First-principles data

crystal  symmetry  case  functional  remark  result
beta-Ga2O3  C2/m  S on O's site next to interstitial O, charge 0, at a 3-fold site of O, Cs symmetry  HSE06 at r2SCAN's lattice  -  bond length r(O–S) in the defect centre 1.541 Å
isolated system of one neutral tantalum atom and one neutral lead atom  -  energies in the center-of-mass system, collision at zero impact parameter, lowest state found  scalar-relativistic MP2  not checked against measurements; lacks spin-orbit coupling, which matters here; less sure, as one determinant describes the pair poorly  distance of closest approach at 30 eV 1.573 Å
AlCl3* → AlCl2* + Cl* on Al/Sc-terminated Al3Sc(111) with 2.5 Me-amd per nm²  -  2.03 nm² cell, Me-amd: N,N'-dimethylacetamidinate  rev-vdW-DF2  this method missed its lab check on clean surfaces' barriers; the layer rearranges into a higher form than its reference, and a lower one may exist; the saddle has no imaginary mode on a rigid slab  activation energy (Ea) relative to the adsorbed reactant state 0.43 eV
bare Ru(0001)  -  band of the skeletal bend at N bonded to two C and two Ru (mixed with the rock of CH3 bonded to N; symmetric Ru-N stretch of N bonded to two C and two Ru; the highest in wavenumber of 3 such; one mode per cell) at the reacting site before the step NMe2* + H* → HNMe2 (earlier: HNMe2 dissociates at a bond to H), 1.0 nm² cell  GGA-PBEsol  not checked against measurements  surface-normal component of the infrared intensity per cell 0.2 km/mol
Al(C2H5)2F adsorbate on D0₂₃-type ZrAl3(110), Al termination  -  -  optB88-vdW//rev-vdW-DF2  the same calculation in rev-vdW-DF2 missed its lab check; some starts fell apart, so it may be short-lived  chemisorption or physisorption energy (negative if bound) -1.69 eV; E_form using solid Al and CH4, HF and H2 gases as references -0.43 eV
N diffusion along the coincidence-site-lattice interface between Rh(111) and β-Si3N4(0001)  -  25:3 supercell match, relative rotation 30°, with the strain (2% and 2%) applied to Si3N4  r²SCAN  this method missed its lab check; an idealized interface  nitrogen interstitial migration energy in the [-101] direction 1.52 eV; nitrogen interstitial migration energy in the [1-21] direction 1.52 eV
F diffusion along the coincidence interface of Ru(0001) with Ti-terminated TiN(111)  -  matched at 16:13 surface cells, rotated by 13.9°, TiN strained by 0.3% and 0.3%  r²SCAN  this method missed its lab check; an idealized interface  segregation energy from the energetically most favorable site in bulk ruthenium (negative if exothermic) -3.58 eV
cubic zinc telluride  -  complex of an Al-for-Zn substitution and a Zn vacancy defect, charge -1, Cs symmetry, local vibrational mode: the highest of 3, mainly a stretch of Te-Al  RPBE at r2SCAN's lattice  -  harmonic mode frequency ω (64-site supercell, Brillouin zone sampled at one point) 327 cm-1
hydroxylated m-HfO2(-111) with 2.3 terminal OH, 2.3 bridging OH and 2.3 H2O per nm²  -  F atom (no bond to the surface; accepting an H bond from O) of reacted NF3 (split into FNO (with O from the slab, with no bond to the surface) and 2 × F (on Hf)), θ = 0.76 nm⁻²  r2SCAN ΔSCF on r2SCAN+rVV10 geometries  not checked against measurements; other products may be lower; less sure, as electrons probably drifted into a level that the hole pulls down; a charge-transfer final state, so the main line may lie higher  F 1s binding energy minus that of F bonded to N in gaseous NF3 -6.20 eV; F 1s BE shift due to final-state effects, referenced to F bound to N in NF3 vapor -2.72 eV
c-indium sesquioxide  -  Ir-for-In substitution, at the In site with 6 O neighbors (average distance 2.18 Å), spin moment 1 μB in the +1 charge state and 0 μB in the 0 charge state  r²SCAN  the carrier changes its orbital on the way; such barriers missed their lab check, and real ones can be far lower  classical activation energy for electron capture at charge +1, from the CC diagram 0.10 eV; Eb (Marcus), electron capture, q = +1 0.10 eV
wurtzite AlN  P63mc  Si on Al's site next to Y on Al's site, charge 0, spin 1/2, about C1 symmetry  PBEsol on HSE06 geometries  -  total spin-up minus spin-down population of the Al atoms 0.27 electrons; total spin-up minus spin-down population of the N atoms 0.38 electrons; total spin-up minus spin-down population of the Si atoms 0.20 electrons; total spin-up minus spin-down population of the Y atoms 0.15 electrons
molybdenum hemicarbide  Pbcn  V_C–N complex, N adjacent to 6 Mo  r²SCAN  -  partial charge on nitrogen from Bader analysis -1.54 e; N Bader volume 8.7 Å³
bare (110)-oriented RuAl surface  -  ordered monolayer of the alkyne C14H26 (R-C≡CH → RCC* + ½ H2, R = dodecyl), grafting density 3.19 molecules/nm², 2 per simulation cell  rev-vdW-DF2  r2SCAN+rVV10's magnetism here may be an artefact  count of tail torsion angles in the gauche state 0 per cell; mean number of surface anchoring bonds 5 per molecule; bond length ⟨r(C_mol–Al_surf)⟩ 2.12 Å; bond length ⟨r(C_mol–Ru_surf)⟩ 2.11 Å
GaN(10-10) (clean surface)  -  surface N atom (bonded to 3 Ga, and to C of the adsorbate; 0.1 Å above the adsorbate-free surface's top heavy atom) beside reacted Pt(MeCp)Me3 (split into C8H13Pt (on Ga and N) and CH3 (on Ga)), θ = 1.01 nm⁻²  r2SCAN+rVV10  other products may be lower  d_min(N–Ga) 1.92 Å; longest N-Ga bond distance 2.01 Å; nitrogen–carbon bond distance to the adsorbate 1.49 Å
elementary step HF* → F* + H* over the Si-terminated (210) surface of HfSi (cell axes b < c < a)  -  -  harmonic transition-state theory on r2SCAN+rVV10//rev-vdW-DF2  the same calculation in rev-vdW-DF2 missed its lab check on barriers  log₁₀ of the forward rate constant kf (s⁻¹) at 200 °C 13.0; log₁₀ of the forward rate constant kf (s⁻¹) at 300 °C 13.1; log₁₀ of the forward rate constant kf (s⁻¹) at 400 °C 13.0; log10 of the reverse reaction rate per site in s⁻¹ at unit coverages and 300 °C 0.9; common logarithm of the reaction probability per molecule striking the surface from the gas at 300 °C 0.0
As_Zr in ZrSi2(021) (Si-terminated, site depth 4.3 Å)  -  axes labelled so that c < a < b  r2SCAN+rVV10 on rescaled rev-vdW-DF2 geometries  the same calculation in rev-vdW-DF2 missed its lab check on pure metals  substitutional impurity formation energy (μ_As set by gaseous AsH3 minus 3/2 H2, μ_Zr by bulk solid Zr) 4.21 eV
Mg-Si co-doped wurtzite Al0.67Sc0.33N with 8.33% Mg and 8.33% Si on the cation sites  -  unstressed, one Al24Sc16Si4Mg4N48 SQS, +P to −P along the lowest unconstrained path located, 48 f.u. switched  GGA-PBEsol  not checked against measurements  energy barrier to polarisation reversal, ΔEb 57.2 meV per formula unit
gas-phase reaction NiCl2(NCMe) → NiCl2 + MeCN  -  NCMe: acetonitrile  ωB97M-V//PBE0-D3(BJ)  this method missed its lab check  ΔG (500 K, 1 bar) 29 kJ mol⁻¹; ΔG (700 K, 1 bar) 4 kJ mol⁻¹
the reaction Mo((CH3)3CN)2(N(CH3)2)2* → Mo((CH3)3CN)2(CH3NCH2)(N(CH3)2)* + H* on Mo(110) precovered with 24.0 B per nm²  -  1.75 nm² cell  RPBE//rev-vdW-DF2  the search may have missed a lower arrangement of the layer; the clean surface's cell may differ in width  TS energy shift, covered minus clean surface, gas-referenced 0.16 eV
reaction Ti(N(CH3)2)3(Cp)* → Ti(cyclo[CCHCHCHCH])(N(CH3)2)3* + H* on Si-terminated C54-TiSi2(111) precovered with 13.2 H per nm²  -  in-plane cell area 1.82 nm²  RPBE//rev-vdW-DF2  the surface itself rearranges; the layer rearranges into a lower form than its reference; the layer has a lower arrangement that the search missed; counts from the reactant's rearranged layer; the top may be too high, as its layer is in a higher form than the reactant's; the search may have missed a lower arrangement of the layer; may include a further rebuilding of the surface; the reactant is unbound in this method, so this means little  activation energy (Ea) relative to the adsorbed reactant state 2.50 eV
niobium metal  Im-3m  substitutional S on the Nb site at the 1/2⟨111⟩ edge dislocation, slip vector 1/2⟨111⟩ on (110), line sense along ⟨112⟩, one defect per 8.0 Å of dislocation length  GGA-PBEsol  -  nearest-neighbor distance of S in the bulk 2.55 Å; Lowdin charge of S, bulk -0.10 e
added K atom in a-ZrB2  -  largest-void insertion with ionic relaxation, mean of the per-site values  RPBE on r2SCAN geometries  not checked against measurements; a learned potential made the glass  solution energy referenced to bulk K 4.43 eV
β-Si3N4(0001) (NH2: 6.0/nm², NH: 6.0/nm²)  -  reaction N-H* + TiF4 → N-TiF3* + HF (first ligand exchange), in-plane supercell area of 1.50 nm²  transition-state theory on RPBE//r2SCAN+rVV10  r2SCAN+rVV10 missed its lab check on barriers; the products lie above the transition state  log10 of the reaction rate per free site (s⁻¹) from the gas phase at 1 Torr and 200 °C -9.0; log10 of the reaction rate per free site (s⁻¹) from the gas phase at 1 Torr and 300 °C -7.2; log10 of the reaction rate per free site (s⁻¹) from the gas phase at 1 Torr and 400 °C -5.8
SiH2I2(ads) → SiH2I(ads) + I(ads) on WSi2(112) (tetragonal, Si termination, Cl precoverage 8.0 nm⁻²)  -  in-plane cell area 1.24 nm²  r2SCAN+rVV10//rev-vdW-DF2  the same calculation in rev-vdW-DF2 missed its lab check on clean surfaces' barriers; the surface itself rearranges; the layer rearranges into a lower form than its reference; the layer has a lower arrangement that the search missed; counts from the reactant's rearranged layer; the top may be too high, as its layer is in a higher form than the reactant's; may include a further rebuilding of the surface; no saddle, and the path may rise further  proposed-path barrier height above the adsorbed initial state 2.80 eV
otherwise clean Ge(001)-2×1 under −1.5% in-plane strain  -  reaction BH2* → BH* + H* (decomposition of an adsorbed fragment; the group's H moves to a surface Ge atom that is three or more bonds from its site, and its B atom bonds to a surface Ge atom that is two bonds from its site) at the two atoms of one dimer (Ge-BH2 and Ge-H), A = 2.48 nm² per surface cell  HSE06-D3(BJ)//r2SCAN+rVV10  not checked against measurements; the surface rearranged as it relaxed  ΔEr (product at best site found) 0.08 eV
amorphous In-Zn oxide (In:Zn = 5:1)  -  O atom (bonded to 3 In and 1 Zn; 3.86 Å from the defect) at an O vacancy (charge +2; the missing O was bonded to 4 In; nearest metals In at 2.3 Å, In at 2.7 Å, In at 2.7 Å, In at 2.8 Å and In at 3.4 Å)  LAK on r2SCAN geometries  such values missed their lab check; a learned potential made the glass  NQCC C_Q for ¹⁷O 2.38 MHz
gas-phase proton-transfer reaction In(CH3)2I + HI → In(CH3)I2 + CH4  -  -  r2SCAN-D4//ωB97X-D3(BJ)  the same calculation in ωB97M-V missed its lab check on activation energies  298 K activation enthalpy for the singlet channel measured from the separated-reactant asymptote 14.5 kJ mol⁻¹
aqueous cleavage of the Si-Si bond of SiH3-SiH3 (a cluster model of silicon) by F⁻  -  microsolvated by 6 extra waters, 1 mol/L etchant, associative route  ωB97M-V/C-PCM//B3LYP-D4  this method missed its lab check; rough, as its top isn't a saddle  activation free energy at 25 °C (largest rise from the reactants or any earlier minimum) 82.4 kJ mol⁻¹; log10 of the Eyring rate constant per bond (s⁻¹) at 25 °C and 1 M etchant -1.6
reaction Ir(CH2CHCHCH2)Cp(g) + 31/10 N2H4(g) → Ir(s) + 31/5 HCN(g) + 3 H2(g) + 14/5 CH4(g)  -  -  CCSD(T) with measured sublimation enthalpies  -  reaction enthalpy ΔH at T = 298 K 0.49 eV
O-vacancy defect near the interface between SiO2 and Si(001)  -  1.3 Å into the amorphous SiO2 from interface 1, total charge 0, reaction: Si-Si + HF → Si-F + H-Si  r2SCAN+rVV10 + transition-state theory with a kT/h prefactor  one path at one site in one model; not checked against measurements  log10 of the zero-point-energy-corrected forward reaction frequency in Hz (s⁻¹) at 125 °C -4.0; log10 of the zero-point-energy-corrected forward reaction frequency in Hz (s⁻¹) at 400 °C 3.2; log10 of the reverse-reaction rate per second with zero-point vibrational energy correction, 125 °C -22.8; log10 of the reverse-reaction rate per second with zero-point vibrational energy correction, 400 °C -8.0
quartz-type germanium oxide  -  complex of an Al-for-Ge substitution and a Si-for-Ge substitution, charge -1, C1 symmetry, local vibrational mode: the 2nd highest of 11, mostly of atoms other than the defect's Si and Al  RPBE at r2SCAN's lattice  its lab check passed, but had no case like this; may lie within the host's longitudinal optical band  harmonic frequency 957 cm-1
monoclinic zirconium oxide  -  complex of a F-for-O substitution and an Y-for-Zr substitution, charge -1, spin 1/2, on the O site with 3 Zr at a mean 2.09 Å, about C1 symmetry, nucleus: Zr with 6 O at 2.09 to 2.30 Å and 1 F at 2.18 Å, with the most spin  DD-PBE0 on HSE06 geometries  hardly checked against measurements for such a metal; much of the isotropic part may be the PAW potential's error; the isotropic part is numerically unsure by about 3 MHz; the orbital term is left out, and may be large; the isotropic part lacks core polarization  isotropic hyperfine parameter a for zirconium-91 60.4 MHz